First-principles data

Cu2GaAlSeS3 (space group P1) by r²SCAN => calculated density 4.31 g cm⁻³, E_compound − E_competing phases 17 meV per atom, crystal binding energy relative to isolated atoms 3.99 eV/atom